{"compound": "the gas-phase ion-pair formation e⁻ + Ru(EtCp)(CO) → Ru(EtCp)⁻ + CO⁺ + e⁻", "method": "ωB97M-V//ωB97X-D3(BJ)", "remark": "not checked against measurements; a ground state's spin is unsure", "0 K thermochemical limit for the reaction [eV]": 16.05}
{"compound": "the gas-phase dissociative ionization e⁻ + GaH2(SMe) → GaH(SMe)⁺ + H + 2 e⁻", "method": "CCSD(T)//ωB97X-D3(BJ)", "remark": "not checked against measurements", "0 K thermochemical limit for the reaction [eV]": 10.27}
{"compound": "fragmentation of gaseous Ni(N2) into Ni⁻ and N2 upon electron attachment", "method": "B2GP-PLYP-D3(BJ)//ωB97X-D3(BJ)", "remark": "not checked against measurements", "0 K thermochemical limit for the reaction [eV]": 0.48}
{"compound": "gas-phase dissociative ionization e⁻ + Ni(CO)2(py) → Ni(CO)2 + pyridine⁺ + 2 e⁻", "system": "py: pyridine", "method": "ωB97M-V//ωB97X-D3(BJ)", "remark": "not checked against measurements", "0 K thermochemical limit for the reaction [eV]": 10.12}
{"compound": "process e⁻ + Ge(NH2)3 → Ge(NH2)2 + NH2⁻ (dissociative attachment, gas phase)", "method": "r²SCAN-D4//ωB97X-D3(BJ)", "remark": "not checked against measurements", "0 K thermochemical limit for the reaction [eV]": 0.96}
{"compound": "gas-phase dissociative electron attachment e⁻ + SiMe(SiH3) → SiMe⁻ + SiH3", "method": "ωB97M-V//ωB97X-D3(BJ)", "remark": "not checked against measurements", "0 K thermochemical limit for the reaction [eV]": 1.93}
{"compound": "the gas-phase dissociative ionization e⁻ + CH2=NH → H2CN⁺ (rearranged) + H + 2 e⁻", "system": "parent molecule: methanimine", "method": "r²SCAN-D4//ωB97X-D3(BJ)", "0 K thermochemical limit for the reaction [eV]": 11.17}
{"compound": "gas-phase dissociative ionization e⁻ + AlMe3(CO) → AlMe2(CO) + CH3⁺ + 2 e⁻", "method": "CCSD(T)//ωB97X-D3(BJ)", "remark": "not checked against measurements", "0 K thermochemical limit for the reaction [eV]": 12.96}
{"compound": "gas-phase dissociative ionization e⁻ + Pt(MeCp)Me3 → PtMe3⁺ + MeCp + 2 e⁻", "method": "r²SCAN-D4//ωB97X-D3(BJ)", "remark": "not checked against measurements", "0 K thermochemical limit for the reaction [eV]": 9.49}
{"compound": "gas-phase dissociative ionization e⁻ + SiMe2(OMe)2 → SiMe2(OMe) + OCH3⁺ (rearranged) + 2 e⁻", "method": "CCSD(T)//ωB97X-D3(BJ)", "remark": "not checked against measurements", "0 K thermochemical limit for the reaction [eV]": 12.42}
{"compound": "capture of a free electron by vapor-phase YCl3(AsH3) with dissociation to YCl3⁻ + AsH3", "method": "CCSD(T)//ωB97X-D3(BJ)", "remark": "not checked against measurements", "0 K thermochemical limit for the reaction [eV]": -0.82}
{"compound": "gas-phase DEA channel InCl3(py) + e⁻ → Cl⁻ + InCl2(py)", "system": "py: pyridine", "method": "ωB97M-V//ωB97X-D3(BJ)", "remark": "not checked against measurements", "0 K thermochemical limit for the reaction [eV]": 0.47}
{"compound": "gas-phase ion-pair formation e⁻ + SnMe3(GeH3) → SnMe3⁺ + GeH3⁻ + e⁻", "method": "ωB97M-V//ωB97X-D3(BJ)", "remark": "not checked against measurements", "0 K thermochemical limit for the reaction [eV]": 7.43}
{"compound": "gas-phase dissociative ionization e⁻ + In(iPr)3 → In(iPr)2⁺ + iPr + 2 e⁻", "method": "r²SCAN-D4//ωB97X-D3(BJ)", "remark": "not checked against measurements", "0 K thermochemical limit for the reaction [eV]": 7.45}
{"compound": "the gas-phase dissociative electron attachment e⁻ + SbClBr → SbCl⁻ + Br", "method": "PBE0-D3(BJ)//ωB97X-D3(BJ)", "remark": "not checked against measurements", "0 K thermochemical limit for the reaction [eV]": 1.26}
{"compound": "gas-phase dissociative electron attachment e⁻ + Mo(EtCp)(CO)(NO) → Mo(CO)(NO) + EtCp⁻", "method": "ωB97M-V//ωB97X-D3(BJ)", "remark": "not checked against measurements; the double hybrid and the other functionals disagree; a ground state's spin is unsure", "0 K thermochemical limit for the reaction [eV]": 2.93}
{"compound": "electron-induced dipolar dissociation (DD) of an isolated RhF molecule into Rh⁺ and F⁻", "method": "ωB97M-V//ωB97X-D3(BJ)", "remark": "not checked against measurements; an atom's spin-orbit lowering may be too small", "0 K thermochemical limit for the reaction [eV]": 8.01}
{"compound": "the gas-phase ion-pair formation e⁻ + Si2Cl6 → SiCl3⁺ + SiCl3⁻ + e⁻", "method": "B2GP-PLYP-D3(BJ)//ωB97X-D3(BJ)", "remark": "not checked against measurements", "0 K thermochemical limit for the reaction [eV]": 8.29}
{"compound": "dissociative electron attachment to gas-phase TeCl2 yielding TeCl⁻ + Cl", "method": "ωB97M-V//ωB97X-D3(BJ)", "remark": "not checked against measurements", "0 K thermochemical limit for the reaction [eV]": 0.21}
{"compound": "gas-phase ion-pair dissociation e⁻ + BH(OH2) → B(OH2)⁺ + H⁻ + e⁻", "method": "ωB97M-V//ωB97X-D3(BJ)", "remark": "not checked against measurements; a structure keeps a stray imaginary mode; the neutral has a lower form", "0 K thermochemical limit for the reaction [eV]": 8.99}
{"compound": "gas-phase dissociative electron attachment e⁻ + TiMeCl3 → TiMeCl2⁻ + Cl", "method": "CCSD(T)//ωB97X-D3(BJ)", "remark": "not checked against measurements; some of this molecule's thresholds have a large triples correction", "0 K thermochemical limit for the reaction [eV]": 2.88}
{"compound": "gas-phase dissociative electron attachment e⁻ + SeHMe → SeH⁻ + CH3", "method": "r²SCAN-D4//ωB97X-D3(BJ)", "remark": "not checked against measurements", "0 K thermochemical limit for the reaction [eV]": 0.37}
{"compound": "dissociative electron attachment to gas-phase RuCl producing Ru⁻ and Cl", "method": "PBE0-D3(BJ)//ωB97X-D3(BJ)", "remark": "not checked against measurements; includes a large, rough spin-orbit shift; an atom's spin-orbit lowering may be too small", "0 K thermochemical limit for the reaction [eV]": 2.92}
{"compound": "dissociative electron attachment to gas-phase NbOBr3 yielding Br⁻ and NbOBr2", "method": "B2GP-PLYP-D3(BJ)//ωB97X-D3(BJ)", "remark": "not checked against measurements", "0 K thermochemical limit for the reaction [eV]": 0.73}
{"compound": "gas-phase dissociative electron attachment e⁻ + n-C6H14 → CH3CHCH2CH2CH2CH3 + H⁻", "system": "parent molecule: hexane", "method": "r²SCAN-D4//ωB97X-D3(BJ)", "remark": "not checked against measurements", "0 K thermochemical limit for the reaction [eV]": 3.23}
{"compound": "formation of a rearranged AsH(CF3)⁺ ion via e⁻ + AsH2(CF3) → AsH(CF3)⁺ + H + 2e⁻ in the gas phase", "method": "CCSD(T)//ωB97X-D3(BJ)", "remark": "not checked against measurements", "0 K thermochemical limit for the reaction [eV]": 11.94}
{"compound": "gas-phase ion-pair formation e⁻ + Ga(SMe)3 → Ga(SMe)2⁺ + SMe⁻ + e⁻", "method": "PBE0-D3(BJ)//ωB97X-D3(BJ)", "remark": "not checked against measurements", "0 K thermochemical limit for the reaction [eV]": 8.30}
{"compound": "dissociative ionization of gaseous SiFClBrI into SiFClI + Br⁺ + 2 e⁻ by electron impact", "method": "r²SCAN-D4//ωB97X-D3(BJ)", "remark": "not checked against measurements", "0 K thermochemical limit for the reaction [eV]": 15.63}
{"compound": "process e⁻ + WF2(NH2) → WF2 + NH2⁻ (dissociative attachment, gas phase)", "method": "ωB97M-V//ωB97X-D3(BJ)", "remark": "not checked against measurements; a ground state's spin is unsure", "0 K thermochemical limit for the reaction [eV]": 3.06}
{"compound": "the gas-phase ion-pair formation e⁻ + CHF2CF2 → CHF2CF⁺ + F⁻ + e⁻", "system": "parent molecule: 1,1,2,2-tetrafluoroethyl radical", "method": "B2GP-PLYP-D3(BJ)//ωB97X-D3(BJ)", "remark": "not checked against measurements", "0 K thermochemical limit for the reaction [eV]": 11.40}
{"compound": "gas-phase ion-pair formation e⁻ + ZnH(OSiMe3) → Zn(OSiMe3)⁺ (rearranged) + H⁻ + e⁻", "method": "r²SCAN-D4//ωB97X-D3(BJ)", "remark": "not checked against measurements", "0 K thermochemical limit for the reaction [eV]": 8.89}
{"compound": "the gas-phase dissociative ionization e⁻ + Si(nPr)Cl2 → Si(nPr)Cl + Cl⁺ + 2 e⁻", "method": "B2GP-PLYP-D3(BJ)//ωB97X-D3(BJ)", "remark": "not checked against measurements", "0 K thermochemical limit for the reaction [eV]": 16.30}